{"compound": "amorphous SiO₂ with 4.1×10¹⁴ OH/cm²", "system": "reaction O-H* + TiI4 → O-TiI3* + HI at a full inhibitor layer of (dimethylamino)trimethylsilane (bound by SiMe3(NMe2) + H* → SiC3H9* + C2H7N; 2.8 per nm²), less one molecule per cell,, cell footprint 1.45 nm², gas pressure set to 10 Pa", "method": "transition-state theory on rev-vdW-DF2//r²SCAN+rVV10", "remark": "not checked against measurements; one patch of a glass that a learned potential made; the slab has a lower form; with estimated vibrations", "Arrhenius activation energy for reaction from the adsorbed state (400 °C) [eV]": 0.85, "lg(k/s⁻¹) for the reaction starting from the adsorbed state, 400 °C": 6.6, "common logarithm of the rate coefficient for the reverse process (per second) at 400 °C": 9.9, "log10 of the probability of reaction per gas-surface collision at 400 °C": -8.1}
{"compound": "clean TiN(100)", "system": "reaction [CH3O3S]* + Mo(CO)6 → [CH3O3S]Mo(CO)5* + CO at a full inhibitor layer of methanesulfonic acid (bound by MeSO3H → CH3SO3* + ½ H2; 5.6 per nm²), cell footprint 1.78 nm², gas pressure set to 10 Pa", "method": "transition-state theory on optB88-vdW//r²SCAN+rVV10", "remark": "not checked against measurements; with estimated vibrations", "Arrhenius activation energy for reaction from the adsorbed state (250 °C) [eV]": 1.36, "lg(k/s⁻¹) for the reaction starting from the adsorbed state, 250 °C": -2.5, "common logarithm of the rate coefficient for the reverse process (per second) at 250 °C": 9.5, "log10 of the probability of reaction per gas-surface collision at 250 °C": -15.5}
{"compound": "W(110) (clean surface)", "system": "reaction Hf(NMe2)4 → C8H23HfN4* + H* (by C-H scission; Hf(NMe2)4 = tetrakis(dimethylamido)hafnium) at a full inhibitor layer of (dimethylamino)dimethyl(octyl)silane (bound by SiMe2(nOct)(NMe2) → SiC11H26N* + CH3*; 1.3 per nm²), cell footprint 1.48 nm², gas pressure set to 10 Pa", "method": "transition-state theory on r²SCAN+rVV10", "remark": "not checked against measurements; with estimated vibrations", "Arrhenius activation energy for reaction from the adsorbed state (250 °C) [eV]": 0.80, "log10(A / s⁻¹) for the reaction from the adsorbed state at 250 °C": 8.5, "lg(k/s⁻¹) for the reaction starting from the adsorbed state, 250 °C": 0.8, "common logarithm of the rate coefficient for the reverse process (per second) at 250 °C": 4.3, "log10 of the probability of reaction per gas-surface collision at 250 °C": -12.1}
{"compound": "Cu(110) (clean surface)", "system": "reaction Ru(tmm)(CO)3 → Ru(tmm)(CO)2* + CO* (Ru(tmm)(CO)3 = tricarbonyl(trimethylenemethane)ruthenium) at a full inhibitor layer of aniline (bound by aniline → C6H6N* + ½ H2; 3.7 per nm²), cell footprint 1.08 nm², gas pressure set to 10 Pa", "method": "transition-state theory on optB88-vdW//r²SCAN+rVV10", "remark": "not checked against measurements; from a constrained structure, not a true saddle; with estimated vibrations", "Arrhenius activation energy for reaction from the adsorbed state (250 °C) [eV]": 1.20, "lg(k/s⁻¹) for the reaction starting from the adsorbed state, 250 °C": 1.0, "common logarithm of the rate coefficient for the reverse process (per second) at 250 °C": 5.6, "log10(forward TOF / s⁻¹) at 250 °C, without the back reaction": -6.1}
{"compound": "amorphous HfO2 with 6.7 OH per nm²", "system": "reaction [C2H5S2]* + HfCl4 → Cl* + [C2H5S2]HfCl3 at a full inhibitor layer of 1,2-ethanedithiol (bound by ethanedithiol + OH* → C2H5S2* + H2O; 3.3 per nm²), 1.19 nm² cell, gas at 10 Pa", "method": "transition-state theory on optB88-vdW//r²SCAN+rVV10", "remark": "not checked against measurements; an unconfirmed saddle; one patch of a glass that a learned potential made; with estimated vibrations", "Arrhenius activation energy for reaction from the adsorbed state (250 °C) [eV]": 0.56, "lg(k/s⁻¹) for the reaction starting from the adsorbed state, 250 °C": 7.8, "common logarithm of the rate coefficient for the reverse process (per second) at 250 °C": 7.7, "log10 of the probability of reaction per gas-surface collision at 250 °C": -0.1}
{"compound": "bare Ru(0001)", "system": "reaction Cu(hfac)2 → C10HCuF12O4* + H* (by C-H scission; Cu(hfac)2 = bis(hexafluoroacetylacetonato)copper), 1.57 nm² cell, gas at 10 Pa", "method": "transition-state theory on r²SCAN+rVV10", "remark": "this method missed its lab check on sticking probabilities; crowded by its periodic images; the adsorbed molecule has a nearly broken bond", "Arrhenius activation energy for reaction from the adsorbed state (250 °C) [eV]": 1.43, "log10(A / s⁻¹) for the reaction from the adsorbed state at 250 °C": 13.5, "lg(k/s⁻¹) for the reaction starting from the adsorbed state, 250 °C": -0.3}